Computed values

Calculations on fcc Cu (cell and coordinates from the r²SCAN meta-GGA) with LAK yield an areal ballistic conductance for transport normal to the (001) plane of 1.10 ×10¹⁵ S/m², an areal ballistic conductance for transport normal to the (110) plane of 1.17 ×10¹⁵ S/m² and an areal ballistic conductance for transport normal to the (111) plane of 1.12 ×10¹⁵ S/m².